ZnGaSnSb3 [Imm2] was studied in r²SCAN+rVV10, where its density of electronic states at ε$_F$ equals 0.003 per eV per atom. VMnPd$_6$ [P4/mmm] was studied in r2SCAN, where its density of electronic states at ε$_F$ equals 0.65 per eV per atom. Within r2SCAN, MgHfRh2Ga2 [P-3m1] is found to have a density of electronic states at ε$_F$ of 0.53 per eV per atom. Within r2SCAN, TbRuB$_2$ [Pnma] is found to have a density of electronic states at ε$_F$ of 0.65 per eV per atom.